Computed values

r2SCAN+rVV10 gives antimonene on In2Se3-oct (remark: unreliable, as it has next to no gap) an interlayer binding energy of 13.6 meV Å⁻², an interlayer distance of 3.52 Å and an interfacial dipole step ΔV of -0.600 eV. r2SCAN+rVV10 gives MoSSe on PtSe2 an interlayer binding energy of 16.1 meV Å⁻², an interlayer distance of 3.51 Å and an interfacial dipole step ΔV of -0.0773 eV. r2SCAN+rVV10 predicts that a bilayer with SnO on top of WTe2 has an interlayer binding energy of 13.1 meV Å⁻², an interlayer distance of 3.96 Å and an interfacial dipole step ΔV of -0.000932 eV. r2SCAN+rVV10 gives a bilayer with WSi2N4 on top of MoSi2N4 an interlayer binding energy of 22.6 meV Å⁻², an interlayer distance of 3.22 Å and an interfacial dipole step ΔV of -0.00143 eV. r2SCAN+rVV10 predicts that a bilayer with W0.75Mo0.25Se2 on top of WTeSe has an interlayer binding energy of 17.5 meV Å⁻², an interlayer distance of 3.53 Å and an interfacial dipole step ΔV of -0.0131 eV. r2SCAN+rVV10 predicts that a bilayer with PtSeS on top of WS2 has an interlayer binding energy of 16.2 meV Å⁻², an interlayer distance of 3.40 Å and an interfacial dipole step ΔV of 0.0705 eV. r2SCAN+rVV10 predicts that WSeTe on PbFI has an interlayer binding energy of 12.8 meV Å⁻², an interlayer distance of 3.89 Å and an interfacial dipole step ΔV of 0.0620 eV. r2SCAN+rVV10 predicts that a bilayer with MgCl2 on top of phosphorene has an interlayer binding energy of 11.9 meV Å⁻², an interlayer distance of 3.48 Å and an interfacial dipole step ΔV of -0.132 eV. r2SCAN+rVV10 predicts that a bilayer with InOBr on top of SbI3 has an interlayer binding energy of 8.88 meV Å⁻², an interlayer distance of 3.63 Å and an interfacial dipole step ΔV of 0.00104 eV. r2SCAN+rVV10 predicts that InOBr on In2Se3-oct has an interlayer binding energy of 10.2 meV Å⁻², an interlayer distance of 3.48 Å and an interfacial dipole step ΔV of -0.0490 eV. r2SCAN+rVV10 gives PtSeTe on WTe2 an interlayer binding energy of 15.7 meV Å⁻², an interlayer distance of 3.83 Å and an interfacial dipole step ΔV of 0.0967 eV. r2SCAN+rVV10 gives a bilayer with BiOBr on top of GeBi2Te4 an interlayer binding energy of 12.2 meV Å⁻², an interlayer distance of 3.60 Å and an interfacial dipole step ΔV of -0.0427 eV.